- reaction ZrCp2Cl* → ZrCp2* + Cl* on Al-terminated D023-ZrAl3(110): harmonic transition-state theory on RPBE//rev-vdW-DF2 (remark: the barrier may be far too high, as the path may not begin at the reactant's lowest pose) log10 of the rate constant of the forward reaction in s⁻¹ at 200 °C 1.1, log10 of the rate constant of the forward reaction in s⁻¹ at 300 °C 3.0, log10 of the rate constant of the forward reaction in s⁻¹ at 400 °C 4.4, log10 k_b (s⁻¹ per site, unit coverages) at 300 °C 5.4
- reaction Cu(iPr-amd)* → Cu(CH3CH(CH3)NC(CH2)NCH(CH3)CH3)* + H* on Al/Cu-terminated η2-CuAl(001) (axes b < c < a), iPr-amd: N,N'-diisopropylacetamidinate: harmonic transition-state theory on optB88-vdW//rev-vdW-DF2 (remark: the same calculation in rev-vdW-DF2 missed its lab check on barriers) log10 of the rate constant of the forward reaction in s⁻¹ at 200 °C 1.6, log10 of the rate constant of the forward reaction in s⁻¹ at 300 °C 3.6, log10 of the rate constant of the forward reaction in s⁻¹ at 400 °C 4.9, log10 k_b (s⁻¹ per site, unit coverages) at 300 °C 3.3, reactive sticking coefficient at 300 °C (log10) 0.0